Computed values

compound & symmetry & case & theory & result \\
\hline
VP₄ & C2/c, No. 15 & -0.8% (100) biaxial strain & hybrid DFT (HSE06) & DOS within ~0.2 eV of EF 0.298 states/eV per atom; strain energy 1.535 meV atom⁻¹; average in-plane stress (tensile positive) -2.093 GPa \\
TaRu₂Sb & P4/mmm, No. 123 & - & hybrid DFT (HSE06) & DOS within ~0.2 eV of EF 0.528 states/eV per atom; mean Fermi speed 4.888 10⁵ m/s \\